Calculated properties

Within r2SCAN with HSE06 band edges, N on O's site in Bi6ZnO7(PO4)2 (space group C2) (site 4c at 0.18 0.69 0.85) is found to have a spectral width of the emission at room temperature (e⁻ capture, initial q = 0) of 0.64 eV.